DFT results

Within HSE06 on r2SCAN geometries, a Zn atom (bonded to 4 O; 3.27 Å from the defect) at interstitial H (charge -1; as H on metal; nearest metals Zn at 1.5 Å, Zn at 1.9 Å, Zn at 2.3 Å, In at 2.7 Å and Zn at 3.3 Å) in amorphous In-Ga-Zn-O (In:Ga:Zn = 2:1:2) (remark: such values missed their lab check; a learned potential made the glass; usually not the lowest form at this charge; includes a lasting rearrangement of the glass) is found to have a C_Q(⁶⁷Zn) of 17.3 MHz.
Interstitial O next to interstitial O in HfZrO4 (Pc) (polar orthorhombic phase, Hf and Zr in alternate (001) planes, charge -1, spin 1/2, about C1 symmetry, nucleus: Hf with 7 O at 2.06 to 2.24 Å, 2.06 Å from the atom with the most spin) was studied in HSE (remark: this charge is never the stable one), where its net spin within the atom's Voronoi cell equals -0.009 electrons, its Np↑ − Np↓ in the atom's PAW sphere equals -0.001 electrons and its d contribution to the site's PAW-sphere spin magnetisation equals -0.009 electrons.
Within rev-vdW-DF2, a single Pt adatom on a free monolayer of MoS2, with one top S in 16 missing (unreacted with the surface) (remark: the same calculation in r2SCAN+rVV10 missed its lab check; the program warned about an electronic state) is found to have an energy gain on adsorption of an isolated atom, E(slab) + E(free atom) − E(adatom/slab) of 5.70 eV.
Within ωB97M-V/SMD//B3LYP-D4, H3PO4-induced scission of the Si–O linkage of SiH3-OH in the aqueous phase (extra explicit waters: 3, etchant: 1 M, mechanism: associative) (remark: this method missed its lab check) is found to have a relative electronic energy of the pre-reactive complex (separated reactants set to zero) of -33.0 kJ mol⁻¹, an electronic energy of TS1 (Si–O bond formation and 2 H transfers) relative to the separated reactants of 4.5 kJ mol⁻¹, an Eel(adduct intermediate) − Eel(separated reactants) of -31.8 kJ mol⁻¹ and an Eel(product complex) − Eel(separated reactants) of -41.5 kJ mol⁻¹.
Within RPBE//r2SCAN+rVV10, the reaction SiHCl(g) + H* → SiH2Cl* (insertion in a surface bond) at a surface C atom at a step's edge on H-covered 4H-SiC(0001) with bilayer steps (2.62 nm² cell) (remark: not checked against measurements) is found to have an adsorption energy before reaction (negative if bound) of -0.17 eV and an energy of the product relative to the separated reactants of -1.00 eV.
Within r2SCAN+rVV10, B1-phase Al0.75Sc0.25N with Y occupying 8.33% of cation sites (cell and ions relaxed to zero stress, single Al32Sc12Y4N48 SQS cell) (remark: this method missed its lab check) is found to have a ΔE vs. wurtzite (B4) of 184.1 meV per formula unit.
an O vacancy with added F near the interface of Al2O3 on As-terminated In0.5Ga0.5As(001) (1.0 Å into the amorphous Al2O3 from interface 1, the upper As-terminated (001) face of In0.5Ga0.5As against Al2O3) was studied in HSE (remark: one site in one model), where its net spin moment, q = +1 equals 0.00 μB, its distance from the F atom to its nearest bonded neighbor, Al, in the +1 charge state equals 1.804 Å and its IAO charge of the F atom, charge state +1 equals -0.49 e.
Within LDA on r2SCAN+rVV10 geometries, a ferroelectric Pca2_1 Hf0.5Zr0.5O2(001) film sandwiched between Mo(110) electrodes under short-circuit conditions (8 cation planes thick, ordered alloy, bcc Mo strained to fit the film, abrupt single-domain model, polarization counted from cubic fluorite, with 1/2 O removed and 1/2 N added for each outermost cation at its top interface, at the top electrode) (remark: the same calculation in r2SCAN+rVV10 missed its lab check; includes any change in the interface's bonding) is found to have an n-type SBH difference between polarization states (away from minus toward the electrode) of 0.14 eV.
Within GGA-PBEsol, random vacancies on the Si sublattice of tungsten disilicide (No. 139) (defect-to-lattice-site ratio 3.2:100, corresponding to 5% of the silicon positions) is found to have a mass density of 9.91 g/cc and a volume change relative to the perfect crystal with the same number of lattice sites (uncertainty at least 0.5 percentage points) of -0.7 %.
Within r2SCAN on r2SCAN+rVV10 geometries, a surface Ti atom (bonded to 8 Si, and to O of the adsorbate; 0.2 Å above the adsorbate-free surface's top heavy atom) beside intact adsorbed OH on bare C54-TiSi2(001) (coverage 0.64 per nm²) (remark: the thin slab distorts; the surface is metastable, as it has a lower form) is found to have a Q_Bader of Ti (ground state) of 1.51 e and a Bader charge on Ti in the core-hole state, including the charge of the hole of 1.09 e.
the gas-phase insertion GeH4 + GeH2 → GeH3GeH3 was studied in transition-state theory with Eckart tunneling on ωB97M-V//ωB97X-D3(BJ) (remark: this method missed its lab check on rates; part of the path wasn't followed, so the barrier may be higher; overstated, as the saddle lies below the reactants; may be far slower at low pressure), where its log10 of the per-collision reaction probability at 100 °C in the high-pressure limit equals -1.0, its log10 of the per-collision reaction probability at 200 °C in the high-pressure limit equals -1.5, its log10 of the per-collision reaction probability at 300 °C in the high-pressure limit equals -1.8 and its log10 of the per-collision reaction probability at 400 °C in the high-pressure limit equals -2.0.
Within r2SCAN-D4/SMD//B3LYP-D4, the oxidation of SiF3–GeH3 (SiGe model cluster) at the Si–Ge bond by CH3COOOH(aq) (stepwise oxidative pathway, 1 M etchant, 3 added explicit waters) (remark: this method missed its lab check; ωB97M-V's barriers for Ge and SiGe are far above those from measured etch rates) is found to have an activation free energy at 25 °C (largest rise from the reactants or any earlier minimum) of 26.6 kJ mol⁻¹ and a log10(k_Eyring/s⁻¹) per bond at 25 °C with 1 mol/L etchant of 8.1.
Within GGA-PBEsol, an ordered alloy with In on 1 of 16 Si sites in Si (Fd-3m) (neutral Si15In cell of symmetry F-43m, in shear on (111) along [11-2], other stresses relaxed) is found to have a shear stress based on instantaneous area at a shear strain γ of 1.4% of 0.45 GPa, a shear stress based on instantaneous area at a shear strain γ of 3.5% of 1.12 GPa, a shear stress based on instantaneous area at a shear strain γ of 7% of 2.30 GPa, a shear stress based on instantaneous area at a shear strain γ of 10.5% of 3.32 GPa, a shear stress based on instantaneous area at a shear strain γ of 14% of 4.10 GPa and a shear stress based on instantaneous area at a shear strain γ of 17.5% of 4.60 GPa.
Within HSE06 on r2SCAN geometries, a Zn atom (with a share of the trapped electrons; neighbours O at 1.86, 1.87 and 1.95 Å; nearest metal Zn at 3.09 Å; 2.55 Å from the defect) at an O vacancy (charge 0; the missing O was bonded to 1 In and 3 Zn; nearest metals In at 1.3 Å, Zn at 1.7 Å, Zn at 2.4 Å, Zn at 2.6 Å and Zn at 3.5 Å) in amorphous InZnO_x (In/Zn = 1/2) (remark: such values missed their lab check; a learned potential made the glass) is found to have a C_Q(⁶⁷Zn) of 55.4 MHz and an EFG asymmetry parameter η of 0.29.
Within transition-state theory on rev-vdW-DF2//r2SCAN+rVV10, tetrakis(tert-butoxo)hafnium adsorbed on pristine W(110) (cell footprint 1.48 nm²) (remark: this method missed its lab check on desorption) is found to have an activation energy for molecular desorption from the Arrhenius equation at 250 °C of 2.75 eV, a log10 of the molecular desorption rate constant in s⁻¹ at 150 °C of -8.4, a log10 of the molecular desorption rate constant in s⁻¹ at 250 °C of -2.1, a log10 of the molecular desorption rate constant in s⁻¹ at 350 °C of 2.1 and a log10 of the molecular desorption rate constant in s⁻¹ at 450 °C of 5.1.
HF-mediated Ge–O bond breaking with H3O⁺ participation in the oxidized-SiGe model compound Ge(OH)3-OSiH3 in water (3 additional explicit water molecules, 1 M preassociated etchant, associative pathway) was studied in r2SCAN-D4/SMD//B3LYP-D4 (remark: this method missed its lab check), where its Gibbs free energy of the reactant complex relative to the separated reactants at 25 °C equals 21.9 kJ mol⁻¹, its ΔG_TS1 referenced to the separate reactants (Ge–F bond making and H transfer, T = 25 °C) equals 33.7 kJ mol⁻¹, its ΔG(INT1, adduct) at 25 °C relative to separated reactants equals 22.3 kJ mol⁻¹, its ΔG(IM2) relative to isolated reactants (adduct, T = 25 °C) equals 15.6 kJ mol⁻¹, its TS3 free energy vs. free reactants (Ge-O bond rupture, 25 °C) equals 26.8 kJ mol⁻¹ and its free energy of the product complex with respect to the isolated reactants at 25 °C equals 22.5 kJ mol⁻¹.